DFT results

Crystal; Space group; System; Functional; Maximum first-shell bond length around indium [Å]; Volume change [%]
In3NSb2; Immm; at 3 GPa; PBE+D3(BJ); 2.680; -5.036